AlxGa1−xN (x = 0.6875)/InxAl1−xN (x = 0.25) heterojunction (substrate: GaN(0001)) by HSE06 + spin-orbit coupling (remark: this method failed a lab check: barrier for holes) => barrier height for holes going from Al0.6875Ga0.3125N to In0.25Al0.75N -0.091 eV
AlxGa1−xN (x = 0.8125)/InxAl1−xN (x = 0.25) heterojunction (substrate: GaN(0001)) by HSE06 + spin-orbit coupling (remark: this method failed a lab check: barrier for holes) => barrier height for holes going from Al0.8125Ga0.1875N to In0.25Al0.75N -0.133 eV
In0.25Al0.4375Ga0.3125N/GaN heterojunction (substrate: GaN(0001)) by HSE06 + spin-orbit coupling (remark: this method failed a lab check: barrier for holes) => barrier height for holes going from In0.25Al0.4375Ga0.3125N to GaN -0.100 eV
AlN/InxAl1−xN (x = 0.125) heterojunction (substrate: AlN(0001)) by HSE06 + spin-orbit coupling (remark: this method failed a lab check: barrier for holes) => barrier height for holes going from AlN to In0.125Al0.875N -0.226 eV
In0.375Al0.5625Ga0.0625N/GaN heterojunction (substrate: ZnO(10−10)) by HSE06 + spin-orbit coupling (remark: this method failed a lab check: barrier for holes) => barrier height for holes going from In0.375Al0.5625Ga0.0625N to GaN -0.243 eV
Si1−xGex (x = 0.8125)/Si1−xSnx (x = 0.09375) heterojunction (substrate: Si0.25Ge0.75(001)) by HSE06 + spin-orbit coupling (remark: the electron barrier from the first layer into the second missed its lab check) => barrier height for holes going from Si0.1875Ge0.8125 to Si0.90625Sn0.09375 0.402 eV, calculated energy gap of Si0.90625Sn0.09375 0.804 eV
ZnS1−xSex (x = 0.3125)/Cd0.3125Mg0.6875S0.4375Se0.5625 heterojunction (substrate: GaAs(001)) by HSE06 + spin-orbit coupling (remark: the hole barrier from the first layer into the second missed its lab check) => barrier height for holes going from ZnS0.6875Se0.3125 to Cd0.3125Mg0.6875S0.4375Se0.5625 0.407 eV
GaN/In0.125Al0.375Ga0.5N heterojunction (substrate: GaN(10−10)) by HSE06 + spin-orbit coupling (remark: this method failed a lab check: barrier for holes) => barrier height for holes going from GaN to In0.125Al0.375Ga0.5N 0.159 eV
La0.5Y0.5Ga0.5Lu0.5O3/LaAl0.5Sc0.5O3 on Ca0.5Pb0.5Sn0.5Ti0.5O3(001) by a dielectric-dependent hybrid + spin-orbit coupling (remark: the hole barrier from the first layer into the second missed its lab check) => barrier height for holes going from La0.5Y0.5Ga0.5Lu0.5O3 to LaAl0.5Sc0.5O3 0.081 eV
Si1−xGex (x = 0.65625)/Si1−xSnx (x = 0.09375) heterojunction (substrate: Ge(001)) by HSE06 + spin-orbit coupling (remark: the electron barrier from the first layer into the second missed its lab check) => barrier height for holes going from Si0.34375Ge0.65625 to Si0.90625Sn0.09375 0.284 eV, calculated energy gap of Si0.90625Sn0.09375 0.662 eV
InxGa1−xSb (x = 0.5625)/In0.8125Al0.1875As0.3125Sb0.6875 heterojunction (substrate: InAs0.625Sb0.375(110)) by HSE06 + spin-orbit coupling => barrier height for holes going from In0.5625Ga0.4375Sb to In0.8125Al0.1875As0.3125Sb0.6875 0.246 eV, calculated energy gap of In0.5625Ga0.4375Sb 0.250 eV
In0.125Al0.1875Ga0.6875N/AlxGa1−xN (x = 0.125) heterojunction (substrate: GaN(0001)) by HSE06 + spin-orbit coupling (remark: this method failed a lab check: barrier for holes) => barrier height for holes going from In0.125Al0.1875Ga0.6875N to Al0.125Ga0.875N 0.108 eV